Compound  Case  Functional  Remark  Result
amorphous Si$_2$N$_2$O functionalized with NH$_2$ at 1.7/nm², OH at 3.4/nm² and NH at 3.4/nm²  reaction O-H* + Ru(EtCp)2 → O-Ru(EtCp)* + EtCpH (Ru(EtCp)2 = bis(ethylcyclopentadienyl)ruthenium) at a full inhibitor layer of (dimethylamino)trimethylsilane (bound by SiMe3(NMe2) + H* → SiC3H9* + C2H7N; 2.5 per nm²), less one molecule per cell,, 1.18 nm² periodic slab model  r2SCAN+rVV10  one patch of a glass that a learned potential made; the slab has a lower form  H–C distance between the reacting atoms in the transition state 1.16 Å; Ru–O distance between the reacting atoms in the transition state 2.83 Å; O–H distance between the reacting atoms in the transition state 1.68 Å; smallest of 5 reacting Ru–C interatomic distances at the saddle point 2.18 Å; TS Ru–C distance (reacting, longest of 5) 2.43 Å
amorphous MoO3 with 4.1 OH per nm² (a model of molybdenum's native oxide)  reaction [C4H9O3P]H* + Ru(EtCp)2 → [C4H9O3P]Ru(EtCp)* + EtCpH (Ru(EtCp)2 = bis(ethylcyclopentadienyl)ruthenium) at a full inhibitor layer of butylphosphonic acid (bound by BuPO3H2 + OH* → PC4H10O3* + H2O; 3.4 per nm²), 1.46 nm² cell  r2SCAN+rVV10  its electronic state is in doubt; may be too low, as electrons probably enter the slab's coarsely sampled conduction band; one patch of a glass that a learned potential made  H–C distance between the reacting atoms in the transition state 1.37 Å; Ru–O distance between the reacting atoms in the transition state 2.19 Å; O–H distance between the reacting atoms in the transition state 1.23 Å; TS Ru–C distance (reacting, longest of 5) 2.98 Å
Si(100)-(2×1), with one OH and one H on each dimer, and every OH on the same side of the row  reaction Si-H* + Ru(tmm)(CO)3 → Si-Ru(CO)3(tmm·H)* (Ru(tmm)(CO)3 = tricarbonyl(trimethylenemethane)ruthenium) at a full inhibitor layer of (dimethylamino)trimethylsilane (bound by SiMe3(NMe2) + H* → SiC3H9* + C2H7N; 3.4 per nm²), less one molecule per cell,, 1.18 nm² cell  r2SCAN+rVV10  -  H–C distance between the reacting atoms in the transition state 1.24 Å; Ru–Si distance between the reacting atoms in the transition state 4.56 Å; Si–H distance between the reacting atoms in the transition state 2.10 Å; Ru–C distance between the reacting atoms in the transition state 2.75 Å
wurtzite CoO(0001) with 5.7 bridging OH per nm² (a model of native cobalt oxide)  reaction O-H* + Ru(tmm)(CO)3 → O-Ru(CO)3(tmm·H)* (Ru(tmm)(CO)3 = tricarbonyl(trimethylenemethane)ruthenium) at a full inhibitor layer of butylphosphonic acid (bound by BuPO3H2 → PC4H10O3* + H*; 2.8 per nm²), less one molecule per cell,, 1.40 nm² periodic slab model  r2SCAN+rVV10  the reference layer relaxed to a lower form  H–C distance between the reacting atoms in the transition state 1.22 Å; Ru–O distance between the reacting atoms in the transition state 3.14 Å; O–H distance between the reacting atoms in the transition state 1.55 Å; Ru–C distance between the reacting atoms in the transition state 2.50 Å
amorphous SiO2 with 4.1 OH per nm²  reaction O-H* + LaCp3 → O-La(C5H5)2* + CpH (LaCp3 = tris(cyclopentadienyl)lanthanum) at a full inhibitor layer of (dimethylamino)trimethylsilane (bound by SiMe3(NMe2) + H* → SiC3H9* + C2H7N; 2.8 per nm²), less one molecule per cell,, 1.45 nm² cell  r2SCAN+rVV10  one patch of a glass that a learned potential made; the slab has a lower form  H–C distance between the reacting atoms in the transition state 1.35 Å; La–O distance between the reacting atoms in the transition state 2.58 Å; O–H distance between the reacting atoms in the transition state 1.27 Å; smallest of 5 reacting La–C interatomic distances at the saddle point 2.88 Å; TS La–C distance (reacting, longest of 5) 3.50 Å
amorphous HfO2 with 6.7 OH per nm²  reaction O-H* + GaMe3 → O-GaMe2* + CH4 (GaMe3 = trimethylgallium) at a full inhibitor layer of butanethiol (bound by BuSH + OH* → C4H9S* + H2O; 3.3 per nm²), 1.19 nm² cell  r2SCAN+rVV10  one patch of a glass that a learned potential made  H–C distance between the reacting atoms in the transition state 1.40 Å; Ga–O distance between the reacting atoms in the transition state 2.00 Å; O–H distance between the reacting atoms in the transition state 1.24 Å; Ga–C distance between the reacting atoms in the transition state 2.19 Å
bare Cu(111)  reaction [C2H4S2]H* + Ru(EtCp)2 → [C2H4S2]Ru(EtCp)* + EtCpH (Ru(EtCp)2 = bis(ethylcyclopentadienyl)ruthenium) at a full inhibitor layer of 1,2-ethanedithiol (bound by ethanedithiol → C2H5S2* + ½ H2; 6.1 per nm²), 1.48 nm² cell  r2SCAN+rVV10  -  H–C distance between the reacting atoms in the transition state 1.63 Å; Ru–S distance between the reacting atoms in the transition state 2.39 Å; S–H distance between the reacting atoms in the transition state 1.49 Å; smallest of 5 reacting Ru–C interatomic distances at the saddle point 2.13 Å; TS Ru–C distance (reacting, longest of 5) 3.14 Å
non-crystalline Si$_3$N$_4$ with 4.3 surface NH$_2$ and 4.3 surface NH per square nanometer  reaction N-H* + Ru(EtCp)2 → N-Ru(EtCp)* + EtCpH (Ru(EtCp)2 = bis(ethylcyclopentadienyl)ruthenium) at a full inhibitor layer of pinacolborane (bound by HBpin + H* → BC6H12O2* + H2; 1.7 per nm²), less one molecule per cell,, 1.16 nm² periodic slab model  r2SCAN+rVV10  one patch of a glass that a learned potential made; the slab has a lower form  H–C distance between the reacting atoms in the transition state 1.28 Å; Ru–N distance between the reacting atoms in the transition state 2.14 Å; N–H distance between the reacting atoms in the transition state 1.41 Å; smallest of 5 reacting Ru–C interatomic distances at the saddle point 2.17 Å; TS Ru–C distance (reacting, longest of 5) 2.95 Å
bare TiN(100)  reaction [C2H4S2]H* + Ru(EtCp)2 → [C2H4S2]Ru(EtCp)* + EtCpH (Ru(EtCp)2 = bis(ethylcyclopentadienyl)ruthenium) at a full inhibitor layer of 1,2-ethanedithiol (bound by ethanedithiol → C2H5S2* + ½ H2; 3.4 per nm²), 1.78 nm² cell  r2SCAN+rVV10  an unconfirmed saddle; other bonds change too; the reference layer relaxed to a lower form  H–C distance between the reacting atoms in the transition state 1.48 Å; Ru–S distance between the reacting atoms in the transition state 2.37 Å; S–H distance between the reacting atoms in the transition state 1.56 Å; smallest of 5 reacting Ru–C interatomic distances at the saddle point 2.12 Å; TS Ru–C distance (reacting, longest of 5) 3.09 Å